GeP (No. 166), two-dimensional crystal, 4-layer slab / optB86b-vdW / electron affinity 5.0 eV
YSc$_{8}$ (No. 139) / PET-OMat-S (machine-learned potential) / formation energy 0.1 eV per atom
(110)-oriented orthorhombic calcium gold nitride Ca2AuN surface (Cmcm), 10.3 Å film / DFT (r2SCAN) / ionization energy 2.5 eV
SrPd$_{4}$In$_{6}$ (No. 121) / DFT (PBEsol) / volume 22 Å³ per atom
Zr$_{2}$PtPdGa$_{2}$ (No. 187), neutral Pt on the Zr site (PtZr), 36-atom supercell, elemental reference states / hybrid DFT (HSE06) (remark: doubtful: it includes the strain energy of another functional's geometry) / formation energy 0.7 eV
Cu2P, (111) film, about 12 Å thick, with Ir for the outermost Cu / HLE17 / computed band gap 0.0 eV
La$_{3}$IrNi$_{2}$Zn$_{3}$(10$\bar{1}$0) (No. 189), 18.5 Å slab / DFT (r2SCAN) / mean distance to the nearest neighbour 2.726 Å / distance between the film's outermost nuclei 17.43 Å / shortest distance between two atoms 2.575 Å
CsMg2Zn2As3 (Pmmm), Li substituting for Zn, 1 in 8 / DFT (r2SCAN) / substitution energy -0.1 eV